First-principles data

diamond (carbon), substitutional Sn complexed with substitutional Sn by hybrid DFT (HSE06) (remark: Sn_C–Sn_C(0) may not be converged) => metastable (0/-) thermodynamic transition level above the valence band edge 4.94 eV, metastable (0/-) thermodynamic transition level below the conduction band edge 0.37 eV
W₂Ga₅(201) surface (space group P4/mbm), terminated by half a plane of Ga, with WGa beneath by DFT (r2SCAN) => electron work function 4.38 eV
Ag(AsF₆)F(001) surface (space group Pnma), terminated by 2 F, with F, As (out of AsF₂), F, 2 F (out of AsF₂) and F beneath by DFT (r2SCAN) (remark: The electron affinity lies outside the usual range, so it may be wrong) => Ag magnetic moment (topmost sites, within atomic spheres) 0.46 Bohr magnetons
rhombohedral Y₂Co₁₇(011̄2) surface, terminated by 2 Co, with YCo beneath by DFT (r2SCAN) => electron work function 3.91 eV